First-principles data

PbFCl-type bismuth oxybromide, -4.5% biaxial (001) strain at constant perpendicular cell length | r2SCAN+D3(BJ) | theoretical minimum vertical band gap 3.273 eV; vs measured: unstrained BiOBr (P4/nmm): smallest direct gap = 3.0 eV (293 K, optical absorption)
Ge₃Si₅ (Pmm2, no. 25) | hybrid DFT (HSE06) | theoretical minimum vertical band gap 1.161 eV
SrNa₂Se₂ (P3̄m1, no. 164) | GLLB-SC | theoretical minimum vertical band gap 4.978 eV
Al₂ScGaN₄ (I4̄m2, no. 119) | DFT (r2SCAN) | theoretical minimum vertical band gap 2.464 eV
Mg2C3 (Pnnm), -1% biaxial strain in the (001) plane | r2SCANh | theoretical minimum vertical band gap 3.733 eV
Al₂GaS₃ (C2/m, no. 12) | r2SCANh | theoretical minimum vertical band gap 3.090 eV
beta-bismuth oxide | DFT-PBEsol | theoretical minimum vertical band gap 1.379 eV; vs measured: band gap = 2.58 eV (β, tetragonal)
Hg2Mg3S4Se (I-4m2) | HSE03 | theoretical minimum vertical band gap 2.167 eV
CaSrSb (I4/mmm, no. 139) | r2SCAN0 | theoretical minimum vertical band gap 1.510 eV
Ti₃HfO₈ (C222, no. 21) | DFT (r2SCAN) | theoretical minimum vertical band gap 2.697 eV
ZnO2 (Pa-3), +3% uniaxial strain along [110], other dimensions held | DFT (LDA) | theoretical minimum vertical band gap 2.267 eV
silver zinc tin sulfide (I4̄2m, no. 121), at 3 GPa | r2SCAN0 | theoretical minimum vertical band gap 2.385 eV